NpCo$_{2}$ in Fd-3m, cubic, neutral V$_{\mathrm{Co}}$ defect, 24-atom supercell by r²SCAN (remark: doubtful) -> density of states within about 0.4 eV of the Fermi energy 1.525 states/eV per atom, spin polarization P close to the Fermi level 47.08 %, M$_{tot}$ per cell 14.83 Bohr magnetons, maximum site-projected spin moment 3.515 Bohr magnetons
MgHgZn$_{2}$Te$_{4}$ in P3m1, trigonal, (11-20) slab, 8.8 Å thick film by r²SCAN -> γ$_{surf}$ 0.22 J m⁻²